Simulation summary

ordered CaGe₂Se₁.₅S₁.₅ [P2/m] was studied in PBEsol, where its ρ equals 4.471 g/cc, its average nearest-neighbor distance equals 2.770 Å, its unit-cell parameter a equals 6.829 Å, its lattice constant b equals 3.941 Å, its cell parameter along the c axis equals 9.711 Å and its lattice angle β of the conventional cell equals 90.00 deg. Br3 Cs2 I3 Mo1 [P3̄m1] (+2% biaxial strain in the (0001) plane) was studied in rMGGAC (remark: doubtful), where its magnetic moment equals 0.00 μ_B/atom. Within MACE-MPA-0 (machine-learned potential), ZrPd2NiSi4 [Pm] (+1.5% biaxial strain in the (100) plane) is found to have a volume per atom of 15.1 Å3/atom. B2 CaCd was studied in PBEsol, where its ΔH_f equals -0.36 eV atom⁻¹. Ac2HfN2Se2 [I4/mmm] was studied in mBEEF, where its harmonic mean of the directional hole effective masses equals 0.364 m₀ and its median optical transition energy E_med equals 6.028 eV. ordered AlAs₀.₁₂₅P₀.₃₇₅Sb₀.₅ [C2] was studied in PBEsol (remark: doubtful), where its electron effective mass m* equals 0.32 m₀. Within SCAN, La1 Mg1 O4 Y1 [Aem2] is found to have an electron effective mass m* of 1.13 m₀. Ba1 Cd3 O6 Sr2 [C2] was studied in r2SCAN, where its electron effective mass m* equals 0.38 m₀. Within r2SCAN, Al1 Ir1 Mg1 Rh1 [F4̄3m] (+2% biaxial strain in the (001) plane) is found to have an electronic density of states near the Fermi level (within about 0.2 eV) of 0.253 states/eV per atom, an average electron speed at the Fermi level of 9.716 10⁵ m/s, an E_strain of 12.05 meV per atom and an average in-plane stress (σ_xx + σ_yy)/2 (tensile > 0) of 6.903 GPa. Within r2SCAN, MgSnH6 [R-3] is found to have an electron effective mass m* of 0.29 m₀. Mo1 Ni1 Ru2 [P4/mmm] was studied in MS2, where its electronic density of states near the Fermi level (within about 0.2 eV) equals 0.561 states/eV per atom and its average electron speed at the Fermi level equals 5.154 10⁵ m/s. Cu6 Nb1 Te8 V1 [P4̄m2] was studied in r2SCAN, where its volume per atom equals 26.1 Å3/atom. Within HSE06, PtGe2 [Pnnm] is found to have a Debye temperature Θ_D from the average sound velocity of 313.4 K. O1 Ti3 [R32] (at 8 GPa) was studied in r2SCAN, where its unit-cell parameter a equals 5.061 Å, its cell parameter along the c axis equals 28.21 Å, its ρ equals 5.082 g/cc, its average nearest-neighbor distance equals 2.045 Å, its shortest O–neighbor distance in the first coordination shell equals 2.044 Å and its longest O–neighbour distance in the first coordination sphere equals 2.049 Å. Within r2SCAN, Co5 Ni1 Pd4 [P3m1] (+2% uniaxial strain along [1-100]) is found to have a magnetic moment of 1.16 μ_B/atom. Within LDA, KB6 [Pm-3m] is found to have a compression modulus of 141 GPa.